r²SCAN run on Eu3Pd4P4 [Pmmm, No. 47] finished: occupied P 3p band centre relative to E_F = -3.75 eV
r²SCAN run on TlCu2Se2 [I4/mmm, No. 139] finished: occupied Se 4p band centre relative to E_F = -3.30 eV
r2SCAN+rVV10 run on MnInSn2Se5 [Cmc21, No. 36] finished: occupied Sn 5s band centre relative to E_F = -5.82 eV, Sn 5p electron count per atom (filled states) = 1.8, Se 4p electron count per atom (filled states) = 4.6, occupied Se 4p band centre relative to E_F = -2.86 eV
r2SCAN+rVV10 run on La6Bi3Sb2Se [C2/m, No. 12] finished: occupied Bi 6p band centre relative to E_F = -2.08 eV, Sb 5s electron count per atom (filled states) = 1.5, occupied Sb 5s band centre relative to E_F = -9.05 eV, Sb 5p electron count per atom (filled states) = 3.7, occupied Sb 5p band centre relative to E_F = -2.26 eV, Se 4p electron count per atom (filled states) = 4.6
r²SCAN run on Sc2HfTiP4 [P2/m, No. 10] finished: occupied P 3p band centre relative to E_F = -3.69 eV
r2SCAN+rVV10 run on La3CTe [Pnma, No. 62] finished: occupied Te 5s band centre relative to E_F = -12.07 eV, Te 5p electron count per atom (filled states) = 4.4, occupied Te 5p band centre relative to E_F = -3.90 eV
r2SCAN+rVV10 run on Sr5Ga2Bi6 [Pbam, No. 55] finished: occupied Bi 6p band centre relative to E_F = -2.03 eV
r²SCAN run on Co4InAs3 [Imm2, No. 44] finished: occupied As 4s band centre relative to E_F = -12.04 eV, As 4p electron count per atom (filled states) = 3.6, occupied As 4p band centre relative to E_F = -4.59 eV
r2SCAN+rVV10 run on ZrInSb [P4/nmm, No. 129] finished: occupied Sb 5s band centre relative to E_F = -9.48 eV, Sb 5p electron count per atom (filled states) = 3.5, occupied Sb 5p band centre relative to E_F = -2.85 eV
r2SCAN+rVV10 run on Ti4SnTe8 [R-3m, No. 166] finished: occupied Te 5s band centre relative to E_F = -11.49 eV, Te 5p electron count per atom (filled states) = 4.4, occupied Te 5p band centre relative to E_F = -3.03 eV
r²SCAN run on Sc4AuZnC2 [P-6m2, No. 187] finished: occupied C 2p band centre relative to E_F = -2.21 eV
r²SCAN run on Y8CSe3S4 [R-3m] finished: occupied S 3p band centre relative to E_F = -5.30 eV
r²SCAN run on TlCu2MnS4 [I-42m] finished: occupied Mn 3d band centre relative to E_F = -3.01 eV, S 3p electron count per atom (filled states) = 4.8, occupied S 3p band centre relative to E_F = -3.60 eV
r2SCAN+rVV10 run on AgGaSe2 [Pmn21] finished: occupied Se 4p band centre relative to E_F = -3.83 eV
r2SCAN+rVV10 run on La4As3Se [I4/mmm, No. 139] finished: occupied As 4p band centre relative to E_F = -2.38 eV, Se 4p electron count per atom (filled states) = 4.5, occupied Se 4p band centre relative to E_F = -4.08 eV
r2SCAN+rVV10 run on Ba2YMg2Bi4 [C2/m, No. 12] finished: occupied Bi 6p band centre relative to E_F = -1.96 eV
r2SCAN+rVV10 run on Y8SiTe4S3 [R-3m, No. 166] finished: occupied Te 5p band centre relative to E_F = -4.04 eV, S 3p electron count per atom (filled states) = 4.6, occupied S 3p band centre relative to E_F = -5.48 eV
r2SCAN+U run on Rb2Pu2Br7 [Cmmm, No. 65] finished: occupied Br 4p band centre relative to E_F = -4.26 eV
r²SCAN run on YbNi2B2C [I4/mmm, No. 139] finished: occupied B 2p band centre relative to E_F = -4.77 eV, C 2p electron count per atom (filled states) = 3.3, occupied C 2p band centre relative to E_F = -4.71 eV
r2SCAN+rVV10 run on La5Sb4S [Immm] finished: occupied Sb 5p band centre relative to E_F = -2.18 eV, S 3p electron count per atom (filled states) = 4.7, occupied S 3p band centre relative to E_F = -4.15 eV
r2SCAN+rVV10 run on CrGeSe4 [C2/m, No. 12] finished: occupied Se 4p band centre relative to E_F = -2.49 eV
r2SCAN+rVV10 run on CrSbSe4 [C2/m, No. 12] finished: occupied Se 4p band centre relative to E_F = -2.47 eV
r2SCAN+rVV10 run on La3Bi2Se [P-3m1, No. 164] finished: occupied Bi 6p band centre relative to E_F = -2.15 eV, Se 4p electron count per atom (filled states) = 4.5, occupied Se 4p band centre relative to E_F = -4.30 eV
r2SCAN+rVV10 run on Bi3Te2Se2 [C2/m, No. 12] finished: occupied Te 5p band centre relative to E_F = -3.08 eV, Se 4p electron count per atom (filled states) = 4.5, occupied Se 4p band centre relative to E_F = -3.57 eV